Computed values

The reaction O-Mn(C5H5)* + H2O + H2O → O-Mn(OH)* + CpH + H2O (co-reactant's ligand exchange; following O-H* + MnCp2 → O-Mn(C5H5)* + CpH; the grafted Mn is bonded to one O and one OH of the surface) on hydroxylated (101) surface of α-cristobalite SiO2, 4.9 OH nm⁻², all single silanols (1.63 nm² cell) was studied in rev-vdW-DF2//r²SCAN+rVV10 (remark: not checked against measurements; the reference surface isn't in its lowest form; the reference surface relaxed to a lower form), where its coadsorption energy of the two molecules prior to reaction (negative when bound) equals -1.56 eV.
Within rev-vdW-DF2//r²SCAN+rVV10, the etch step (*N)2(*NH)Si(NH2) + HF(g) + HF(g) → (*N)(*NH)SiF(NH2) + *NH + HF(g) (HF breaking the Si-N back bond (to *N), with a second HF as the proton's relay) on β-phase Si3N4(0001) with mixed surface termination, 6.0 NH2 plus 6.0 NH per nm² (1.50 nm² cell) (remark: not checked against measurements; a proton is already shared or passed in the adsorbed state) is found to have a coadsorption energy of the two molecules before reaction (negative = bound) of -1.50 eV.